Calculated properties

Compound	Theory	Remark	Thermochemical threshold energy at 0 K [eV]
the gas-phase dissociative electron attachment e⁻ + GeMeF3 → GeF3 + CH3⁻	r2SCAN-D4//ωB97X-D3(BJ)	not checked against measurements	3.52
gas-phase dissociative electron attachment e⁻ + HfCl3(NHMe) → HfCl2(NHMe)⁻ + Cl	ωB97M-V//ωB97X-D3(BJ)	not checked against measurements	4.44
gas-phase dissociative ionization e⁻ + Si(CH2Ph)(OMe)3 → Si(CH2Ph)(OMe)2 + OCH3⁺ (rearranged) + 2 e⁻	B2GP-PLYP-D3(BJ)//ωB97X-D3(BJ)	not checked against measurements	12.40
gas-phase ion-pair formation e⁻ + MgCl(SMe) → MgCl⁺ + SMe⁻ + e⁻	ωB97M-V//ωB97X-D3(BJ)	not checked against measurements	9.05